Calculated properties

| Crystal | Symmetry | Method | ω_max(Γ) of the simulation cell [cm^-1] | KNa₂NiO₂–KLi₂NiO₂ mixing energy (I4/mmm endmembers as reference) [meV atom⁻¹] |
|---|---|---|---|---|
| ordered KNa₁.₅Li₀.₅NiO₂ | C222 | PET-OMat-S (machine-learned potential) | 659.2 | 12.68 |